{"formula": "KMg2Cd2As3", "sg": "R-3m", "xc": "r²SCAN", "calculated least direct gap [eV]": 0.61}